Calculated properties

r2SCAN+rVV10 predicts that HfSn2O6 [Pbcn] has a calculated band gap of 3.25 eV.
r2SCAN+rVV10 gives HgF2·H2O [#14] a volume of 10.2 Å³/atom.
r2SCAN meta-GGA predicts that LaCoSi3 [I4mm] has a volume of 16.7 Å³/atom.
r2SCAN meta-GGA gives Y2AlC [#194] a calculated band gap of 0.00 eV.
HSEsol predicts that NaPt2Au3O6 [#12] has a calculated least direct gap of 1.59 eV, a density of 11.93 g/cm³ and an energy above competing phases of 20 meV/atom.
r2SCAN+rVV10 gives La3BiS2 [#164] an energy of formation of -2.02 eV/atom.
rev-vdW-DF2 gives CaSnF6 [P21/c] a net moment of 0.00 μB/atom.
Experiment gives TaB (Cmcm) a work function of 2.9 eV. r2SCAN meta-GGA gives the (010) surface of TaB [Cmcm] a work function of 4.82 eV.
r2SCAN+rVV10 predicts that the (010) surface of Rb2SrF4 [Pbam] has a surface energy of 0.43 J/m2.
r2SCAN meta-GGA predicts that Cu4S3(1 0 1) [#18] has a surface energy of 0.47 J/m2.
r2SCAN meta-GGA gives TbThPd [#132] an energy of formation of -0.54 eV/atom.
When Ni2Si (Pnma) is measured, the Young's modulus is 160.88 GPa. r2SCAN meta-GGA gives dinickel silicide (Ni2Si) [#189] a shear modulus of 78 GPa and a Young's modulus of 210 GPa.
r2SCAN+rVV10 gives BaCu2TiS4 [#40] a bulk modulus of 48 GPa.
rVV10 predicts that ScTe2 [#164] has a density of 5.33 g/cm³, an energy above competing phases of 119 meV/atom and a states at Fermi level of 0.69 per eV per atom.
r2SCAN+rVV10 predicts that SrMgIr [#129] has a net moment of 0.00 μB/atom.
HSE06 hybrid DFT predicts that RaMo6O12 [I4/m] has a largest atomic moment of 0.73 μB, a magnetisation of 0.00 T and a lead of parallel spins over the best other order of -8 meV per magnetic atom.